Simulation summary

Q: What does transition-state theory on rev-vdW-DF2//r²SCAN+rVV10 (no better than guessing on published processes) give for the initial uptake of pentakis(dimethylamido)tantalum after the inhibitor (dimethylamino)trimethylsilane (100 Pa; a full layer wherever it stays) on bare W(110) surface versus a methylated amorphous SiO$_2$ surface used to model SiOCH, with 2.8 Si-CH$_3$ and 1.4 OH per nm² (under 10 Pa of precursor) (remark: this method missed its lab check on sticking probabilities; first steps on ideal surfaces, not a film's selectivity; one patch of a glass that a learned potential made; the slab may have a lower form; this approach missed its lab check on selectivity; uptake on W(110) is rough)?
A: The log10 of the uptake rate on W(110) over that on SiOCH (150 °C) is -29.5, the log10 of the uptake rate on W(110) over that on SiOCH (250 °C) is -24.7 and the log10 of the uptake rate on W(110) over that on SiOCH (350 °C) is -21.4.